DFT results

Cu2MnSnS4 in Fmm2, no. 42; SevenNet-0+D3(BJ) (machine-learned potential); shear modulus (Hill average): 14.11 GPa; Young's modulus (Hill average): 39.39 GPa; Poisson's ratio (Hill average): 0.396; longitudinal speed of sound in a polycrystal: 4.260 km/s; transverse speed of sound in a polycrystal: 1.765 km/s; elastic Debye temperature: 220.3 K
Ba2AgLiTe2F2 in P-4m2, no. 115; SevenNet-l3i5 (machine-learned potential); shear modulus (Hill average): 16.52 GPa; Young's modulus (Hill average): 43.36 GPa; elastic constant C11: 70.92 GPa; elastic constant C12: 21.92 GPa; elastic constant C13: 29.17 GPa; elastic constant C33: 48.06 GPa
Y4Bi2Se9 in P-1, no. 2; MACE-MPA-0+D3(BJ) (machine-learned potential); shear modulus (Hill average): 17.88 GPa; Young's modulus (Hill average): 44.37 GPa; Poisson's ratio (Hill average): 0.241
K5AuAs2 in R-3m, no. 166; MACE-MPA-0 (machine-learned potential); shear modulus (Hill average): 6.95 GPa; Young's modulus (Hill average): 18.46 GPa; elastic constant C11: 31.20 GPa; elastic constant C12: 15.94 GPa; elastic constant C13: 6.10 GPa; elastic constant C33: 41.66 GPa
MgCoAu2B in P4/mmm; PET-OMat-S (machine-learned potential); shear modulus (Hill average): 31.56 GPa; Young's modulus (Hill average): 87.61 GPa; elastic constant C11: 246.0 GPa; elastic constant C12: 93.53 GPa; elastic constant C13: 65.69 GPa; elastic constant C33: 233.0 GPa
Mg2Co2Si in P4/mbm, no. 127, on the lattice of Mg2Co2Ge; SevenNet-l3i5 (machine-learned potential); shear modulus (Hill average): 31.56 GPa; Young's modulus (Hill average): 84.35 GPa; elastic constant C11: 134.8 GPa; elastic constant C12: 94.52 GPa; elastic constant C13: 47.05 GPa; elastic constant C33: 134.2 GPa
Hf2B3 in Cmcm, no. 63; PET-OMat-S (machine-learned potential); shear modulus (Hill average): 199.8 GPa; Young's modulus (Hill average): 458.9 GPa; Poisson's ratio (Hill average): 0.148; longitudinal speed of sound in a polycrystal: 6.454 km/s; transverse speed of sound in a polycrystal: 4.147 km/s; elastic Debye temperature: 607.3 K
Cu2MnGeSe4 in I-42m, no. 121; r²SCAN; shear modulus (Hill average): 24.35 GPa; Young's modulus (Hill average): 64.94 GPa; elastic constant C11: 85.94 GPa; elastic constant C12: 58.40 GPa; elastic constant C13: 53.57 GPa; elastic constant C33: 83.18 GPa
Na9PTe3 in Pm-3m; r²SCAN; shear modulus (Hill average): 14.52 GPa; Young's modulus (Hill average): 35.82 GPa; elastic constant C11: 36.04 GPa; elastic constant C12: 15.61 GPa; elastic constant C44: 18.37 GPa
Co2Ni2Cu in R3m, no. 160; MACE-MPA-0 (machine-learned potential); shear modulus (Hill average): 89.39 GPa; Young's modulus (Hill average): 231.4 GPa; elastic constant C11: 339.6 GPa; elastic constant C12: 133.9 GPa; elastic constant C13: 97.43 GPa; elastic constant C33: 353.1 GPa
BaBi in P63/mmc, no. 194; vdW-DF-C09; shear modulus (Hill average): 11.50 GPa; Young's modulus (Hill average): 30.80 GPa; elastic constant C11: 42.96 GPa; elastic constant C12: 33.72 GPa; elastic constant C13: 19.49 GPa; elastic constant C33: 56.53 GPa
Ca6Fe2O in Fm-3m, no. 225; PET-OMat-S (machine-learned potential); shear modulus (Hill average): 17.64 GPa; Young's modulus (Hill average): 42.47 GPa; elastic constant C11: 37.18 GPa; elastic constant C12: 17.28 GPa; elastic constant C44: 25.87 GPa; Poisson's ratio (Hill average): 0.204
Pb3S2Br2 in C2/m; MACE-MPA-0 (machine-learned potential); shear modulus (Hill average): 6.42 GPa; Young's modulus (Hill average): 16.68 GPa; Poisson's ratio (Hill average): 0.300; longitudinal speed of sound in a polycrystal: 1.978 km/s; transverse speed of sound in a polycrystal: 1.058 km/s; elastic Debye temperature: 107.6 K
BiTlSeTe in P-6m2, no. 187; PET-OMat-S (machine-learned potential); shear modulus (Hill average): 13.74 GPa; Young's modulus (Hill average): 35.99 GPa; elastic constant C11: 49.58 GPa; elastic constant C12: 22.08 GPa; elastic constant C13: 22.99 GPa; elastic constant C33: 47.61 GPa
HfS2 in P-3m1, no. 164, on the lattice of PtS2; optB88-vdW; shear modulus (Hill average): 56.53 GPa; Young's modulus (Hill average): 144.1 GPa; elastic constant C11: 188.7 GPa; elastic constant C12: 52.32 GPa; elastic constant C13: 73.92 GPa; elastic constant C33: 178.7 GPa
Nb5W4Ta in P4/mmm, no. 123; GGA-PBEsol (remark: doubtful); shear modulus (Hill average): 71.18 GPa; Young's modulus (Hill average): 193.9 GPa; elastic constant C44: 57.75 GPa; Poisson's ratio (Hill average): 0.362; longitudinal speed of sound in a polycrystal: 4.900 km/s; transverse speed of sound in a polycrystal: 2.277 km/s
W4Nb5 in P-3m1, no. 164; PET-MAD-S 1.6 (machine-learned potential); shear modulus (Hill average): 53.34 GPa; Young's modulus (Hill average): 143.8 GPa; elastic constant C11: 231.2 GPa; elastic constant C12: 126.3 GPa; elastic constant C13: 119.9 GPa; elastic constant C33: 227.0 GPa
CoAl5 in P4/mmm; EAM (force field); shear modulus (Hill average): 33.73 GPa; Young's modulus (Hill average): 88.98 GPa; elastic constant C11: 142.5 GPa; elastic constant C12: 55.46 GPa; elastic constant C13: 64.97 GPa; elastic constant C33: 94.04 GPa
BaSiN2 in I-42d; MACE-MPA-0 (machine-learned potential); shear modulus (Hill average): 45.03 GPa; Young's modulus (Hill average): 120.1 GPa; elastic constant C11: 252.6 GPa; elastic constant C12: 60.25 GPa; elastic constant C13: 96.05 GPa; elastic constant C33: 123.6 GPa
Ti2FeCu9 in P4/mmm, no. 123, on the lattice of Ti2FeNi9; EAM (force field); shear modulus (Hill average): 56.79 GPa; Young's modulus (Hill average): 151.1 GPa; elastic constant C11: 182.1 GPa; elastic constant C12: 125.4 GPa; elastic constant C13: 133.7 GPa; elastic constant C33: 184.1 GPa
V2C in I4/mcm, no. 140; PET-OMAD-S (machine-learned potential); shear modulus (Hill average): 163.1 GPa; Young's modulus (Hill average): 408.4 GPa; elastic constant C11: 528.8 GPa; elastic constant C12: 112.5 GPa; elastic constant C13: 188.5 GPa; elastic constant C33: 430.8 GPa
Ni4Cu3Zn in I4/mmm; MACE-MPA-0 (machine-learned potential); shear modulus (Hill average): 37.21 GPa; Young's modulus (Hill average): 103.3 GPa; elastic constant C11: 277.7 GPa; elastic constant C12: 34.49 GPa; elastic constant C13: 148.8 GPa; elastic constant C33: 163.4 GPa
Ga5AlSb3As3 in P3m1, no. 156; MACE-MPA-0 (machine-learned potential); shear modulus (Hill average): 25.76 GPa; Young's modulus (Hill average): 66.34 GPa; elastic constant C11: 91.31 GPa; elastic constant C12: 33.57 GPa; elastic constant C13: 28.49 GPa; elastic constant C33: 104.7 GPa
PbO in Fm-3m, no. 225, on the lattice of BaO; r²SCAN; shear modulus (Hill average): 22.13 GPa; Young's modulus (Hill average): 55.76 GPa; elastic constant C11: 53.03 GPa; elastic constant C12: 31.49 GPa; elastic constant C44: 35.70 GPa
Cu7Ag in Fm-3m, on the lattice of Pd7Ag; r²SCAN (remark: doubtful); shear modulus (Hill average): 25.81 GPa; Young's modulus (Hill average): 63.02 GPa; elastic constant C44: 35.89 GPa; Poisson's ratio (Hill average): 0.221; longitudinal speed of sound in a polycrystal: 3.087 km/s; transverse speed of sound in a polycrystal: 1.849 km/s
BaSrScFeO6 in F-43m, no. 216, on the lattice of BaSrScTiO6; HSE; shear modulus (Hill average): 63.24 GPa; Young's modulus (Hill average): 159.9 GPa; elastic constant C11: 200.4 GPa; elastic constant C12: 69.45 GPa; elastic constant C44: 61.80 GPa; largest spin moment on one atom: 2.885 μB
CoAgAl in P3m1; PET-OMat-S (machine-learned potential); shear modulus (Hill average): 40.37 GPa; Young's modulus (Hill average): 108.0 GPa; elastic constant C11: 168.1 GPa; elastic constant C12: 93.15 GPa; elastic constant C13: 71.59 GPa; elastic constant C33: 192.9 GPa
Mo2Co3Si Laves phase; PET-OMat-S (machine-learned potential); shear modulus (Hill average): 134.6 GPa; Young's modulus (Hill average): 338.3 GPa; elastic constant C11: 420.8 GPa; elastic constant C12: 127.9 GPa; elastic constant C13: 139.6 GPa; elastic constant C33: 435.2 GPa
In3BP2As2 in Cmm2, no. 35; PET-OMat-S (machine-learned potential); shear modulus (Hill average): 33.54 GPa; Young's modulus (Hill average): 85.87 GPa; Poisson's ratio (Hill average): 0.280; Vickers hardness (empirical estimate): 5.065 GPa; longitudinal speed of sound in a polycrystal: 4.668 km/s; transverse speed of sound in a polycrystal: 2.580 km/s
Ti4CrC2N3 in R3m; PET-OMat-S (machine-learned potential); shear modulus (Hill average): 164.8 GPa; Young's modulus (Hill average): 404.1 GPa; elastic constant C11: 474.4 GPa; elastic constant C12: 145.4 GPa; elastic constant C13: 134.8 GPa; elastic constant C33: 432.4 GPa
Ta8W in I4/mmm; EAM (force field); shear modulus (Hill average): 73.67 GPa; Young's modulus (Hill average): 197.0 GPa; elastic constant C11: 277.4 GPa; elastic constant C12: 166.1 GPa; elastic constant C13: 165.1 GPa; elastic constant C33: 268.4 GPa
V7W5 in Cmmm, no. 65; PET-OMat-S (machine-learned potential); shear modulus (Hill average): 52.43 GPa; Young's modulus (Hill average): 145.7 GPa; Poisson's ratio (Hill average): 0.389; longitudinal speed of sound in a polycrystal: 4.886 km/s; transverse speed of sound in a polycrystal: 2.081 km/s; elastic Debye temperature: 286.7 K